GGA-PBEsol predicts that the (001) face of body-centered tetragonal In (film 4.5 angstroms in thickness) has an E_surf of 0.6 J/m2. When In (I4/mmm) is measured, the mean surface energy is 0.674 J/m² (high temperature, near melting point).
r²SCAN predicts that the (100) face of perovskite ZrBaS3 (film 14.2 angstroms in thickness) has an E_surf of 0.6 J/m2.
DFT-LDA predicts that the (010) face of orthorhombic PbCsBr3 (space group No. 62) (film 6.8 angstroms in thickness) (remark: doubtful: it includes the strain energy of another functional's geometry) has an E_surf of 0.4 J/m2.
GGA-PBEsol predicts that the (110) face of beta-Lu2Si2O7 (film 5.3 angstroms in thickness) has an E_surf of 1.2 J/m2.
DFT-LDA gives the (110) surface of tetragonal LaVO4 (space group I41/amd) (5.3 Å film) (remark: doubtful: it includes the strain energy of another functional's geometry) an E_surf of 0.9 J/m2.
r²SCAN predicts that the (11-20) surface of CoPdNi (space group P3m1) (5.3 Å film) (remark: doubtful: it includes the strain energy of another functional's geometry) has an E_surf of 1.9 J/m2.
r²SCAN predicts that the (100) surface of NbNiAl2 (space group I-4m2) (5.7 Å film) (remark: doubtful: it includes the strain energy of another functional's geometry) has an E_surf of 2.0 J/m2.
GGA-PBEsol gives the (100) face of rutile CrO2 (space group No. 136) (film 6.6 angstroms in thickness) an E_surf of 1.2 J/m2.
DFT-LDA gives the (110) face of B2 ScMg (space group No. 221) (film 15.1 angstroms in thickness) (remark: doubtful: it includes the strain energy of another functional's geometry) an E_surf of 1.2 J/m2.
PET-OMat-S (machine-learned potential) predicts that the (10-10) face of TaTiN2 (space group No. 164) (film 12.7 angstroms in thickness) has an E_surf of 1.6 J/m2.
r²SCAN gives the (010) face of NiPdGeSi (space group No. 31) (film 5.7 angstroms in thickness) (remark: doubtful: it includes the strain energy of another functional's geometry) an E_surf of 1.4 J/m2.
PET-OMat-S (machine-learned potential) predicts that the (100) face of E-phase NiTiSi (film 12.2 angstroms in thickness) has an E_surf of 2.5 J/m2.
PET-OMAD-S (machine-learned potential) predicts that the (100) face of CoIrGeSi (space group No. 4) (film 9.4 angstroms in thickness) has an E_surf of 1.4 J/m2.
DFT-LDA predicts that the (100) surface of Si3CGe2 (space group Imm2) (7.3 Å film) (remark: doubtful: it includes the strain energy of another functional's geometry) has an E_surf of 1.3 J/m2.
r²SCAN predicts that the (11-20) face of BiAlO3 (space group No. 148) (film 10.1 angstroms in thickness) has an E_surf of 0.9 J/m2.
GGA-PBE predicts that the (100) face of TaYO4 (space group No. 4) (film 15.3 angstroms in thickness) (remark: doubtful: it includes the strain energy of another functional's geometry) has an E_surf of 1.0 J/m2.
MACE-MPA-0 (machine-learned potential) gives the (010) surface of Ta6CN5 (space group Amm2) (4.6 Å film) an E_surf of 2.5 J/m2.
PET-OMat-S (machine-learned potential) gives the (010) face of NbTiSi4 (space group No. 38) (film 5.3 angstroms in thickness) an E_surf of 1.9 J/m2.
EAM (force field) gives the (001) face of Ag3Au (space group No. 12) (film 9.8 angstroms in thickness) an E_surf of 1.2 J/m2.
DFT-LDA gives the (11-20) surface of Mo3CrN4 (space group P-6m2) (7.0 Å film) (remark: doubtful: it includes the strain energy of another functional's geometry) an E_surf of 2.9 J/m2.
r²SCAN gives the (010) face of WGeSi (space group No. 63) (film 12.1 angstroms in thickness) (remark: doubtful: it includes the strain energy of another functional's geometry) an E_surf of 2.0 J/m2.
GGA-PBE predicts that the (101) face of AuPt (space group No. 123) (film 9.1 angstroms in thickness) (remark: doubtful: it includes the strain energy of another functional's geometry) has an E_surf of 1.2 J/m2.
r²SCAN predicts that the (110) surface of zinc-blende InP (space group F-43m) (6.2 Å film) (remark: doubtful: it includes the strain energy of another functional's geometry) has an E_surf of 0.8 J/m2. As measured, it has a surface energy of 0.86 J/m² (single crystal, (110) face, indentation bend fracture).
PBE+D3 predicts that the (11-20) face of greenockite (CdS) (film 4.1 angstroms in thickness) (remark: doubtful: it includes the strain energy of another functional's geometry) has an E_surf of 0.5 J/m2.